DFT results

| crystal | system | method | remark | result |
|---|---|---|---|---|
| SiH2Cl2 on Ni/Si-terminated NiSi(111) with 1.3 iPr-amd nm⁻² preadsorbed | 1.54 nm² cell, iPr-amd: N,N'-diisopropylacetamidinate | rev-vdW-DF2 | - | maximum Cl–Si bond distance in the adsorbate 2.08 Å; internal Si-H bond length of the adsorbate 1.48 Å |
| SiHCl3 on the Si-terminated RhSi(011) surface (MnP type, axes b < a < c) with a precoverage of 12.6 Si per nm² | 1.58 nm² cell | rev-vdW-DF2 | the search may have missed a lower arrangement of the layer | maximum Cl–Si bond distance in the adsorbate 2.05 Å; internal Si-H bond length of the adsorbate 1.48 Å |
| SiH2Cl2/NbSi2(10-12) (Si-terminated, Si precoverage 13.7 nm⁻²) | 1.53 nm² cell | rev-vdW-DF2 | the layer has a lower arrangement that the search missed | maximum Cl–Si bond distance in the adsorbate 2.07 Å; internal Si-H bond length of the adsorbate 1.48 Å |
| SiCl4 adsorbed on Si-terminated TaSi2(10-12) precovered with 15.7 F per nm² | 1.53 nm² cell | rev-vdW-DF2 | the surface itself rearranges; the layer rearranges into a lower form than its reference; the layer has a lower arrangement that the search missed; the search may have missed a lower arrangement of the layer; may include a further rebuilding of the surface | maximum Cl–Si bond distance in the adsorbate 2.04 Å |
| Si2Cl6/CoSi2(111) (Si-terminated) with 3.4 Cp/nm² preadsorbed | 1.49 nm² cell | rev-vdW-DF2 | the search may have missed a lower arrangement of the layer | maximum Cl–Si bond distance in the adsorbate 2.05 Å; adsorbate Si–Si bond length 2.34 Å |
| Si2Cl6 adsorbed on the Si-terminated (112) surface of tetragonal MoSi2 precovered with Si at 16.9 nm⁻² | 1.24 nm² cell | rev-vdW-DF2 | the surface itself rearranges; the layer rearranges into a lower form than its reference; the layer has a lower arrangement that the search missed | maximum Cl–Si bond distance in the adsorbate 2.06 Å; adsorbate Si–Si bond length 2.38 Å |
| SiHCl3 adsorbed on C-precovered (8.9 nm⁻²) Si-terminated Mo3Si(110) | 1.35 nm² cell | rev-vdW-DF2 | the surface itself rearranges; may include a further rebuilding of the surface | maximum Cl–Si bond distance in the adsorbate 2.05 Å; internal Si-H bond length of the adsorbate 1.49 Å |